First-principles data

SiC in P63mc, stacking fault (1,2) on (0001), 4H polytype, Zhdanov numbers counted towards the Si face, repeated every 48 Å
functional: HSE06 on r²SCAN geometries
remark: a shift away from the gap comes only from the repetition
computed decrease in band gap: -0.022 eV
valence band maximum relative to that of the perfect crystal: 0.009 eV
ΔEc relative to the perfect crystal (positive = higher in energy): 0.031 eV